formula  symmetry  system  method  remark  highest-frequency Γ mode without LO–TO splitting [cm⁻¹]
intermetallic Zn₃Al  No. 187  -  HISS  without LO-TO splitting  176
NaBaTeF  No. 129  -  N12  without LO-TO splitting  253
hafnium tungsten selenide (HfW₄Se₁₀)  No. 164  -  r2SCAN+rVV10  without LO-TO splitting  267
yttrium aluminum telluride (YAlTe₃)  No. 11  -  r2SCAN  without LO-TO splitting  385
CsRbOsO2F4  Cm  -1.5% biaxial strain in the (001) plane  PBEsol  without LO-TO splitting  932
Mg₂NBr  No. 160  -  PBEsol  without LO-TO splitting  437
CaY2InO  P4/mmm  -  HSE06  without LO-TO splitting  362
palladium nickel germanide (PdNiGe)  No. 129  +0.5% uniaxial strain along [110]  PBEsol  without LO-TO splitting  298